Calculated properties

crystal & symmetry & theory & states at the Fermi level [per eV per atom] \\
\hline
Rh₅PtGa₆ & Immm, #71 & r²SCAN & 0.29 \\
BiSn₄Se₇ & Cm, #8 & r2SCAN+rVV10 & 0.38 \\
ZrRh₄Zn₂Ge & P4/mmm, #123 & r²SCAN & 0.20 \\
Y₃Pd₇Ga₄ & C2/m, #12 & r²SCAN & 0.41 \\